Simulation summary

rhombohedral Mn1 Se6 Ti3 (R-3) by HSE06 => calculated least direct gap 0.90 eV
Ba3SrO4 (Pm-3m) by HSE06 => formation energy -2.57 eV/atom